SrAuF5 (space group P-1, No. 2)
functional: GW (G0W0 from HSE06)
theoretical electronic band gap: 7.26 eV

La3AsO6 (space group R-3)
functional: vdW-DF-cx
theoretical electronic band gap: 2.71 eV

CsBaCl3 (space group P4/mbm, No. 127)
functional: BEEF-vdW
theoretical electronic band gap: 4.91 eV

ordered Cd0.5Zn0.5S (space group P3m1, No. 156)
functional: HSE
theoretical electronic band gap: 2.32 eV

ordered In0.5Ga0.5AlO3 (space group R-3, No. 148), uniaxial strain ε = +1% along [0001]
functional: r2SCAN+D3(BJ)
theoretical electronic band gap: 3.97 eV

MgZrZn (space group P4/nmm, No. 129), biaxial ε_∥ = +2.4%, (001) plane
functional: HSE
theoretical electronic band gap: 0.00 eV

ordered Mg0.5Zn0.5Se (space group P3m1, No. 156)
functional: DFT-LDA
theoretical electronic band gap: 1.59 eV

SnTe (space group Pnma, No. 62)
functional: HSE
theoretical electronic band gap: 0.68 eV
experiment: SnTe (NaCl type, Fm-3m): band gap = 0.18 eV (at L)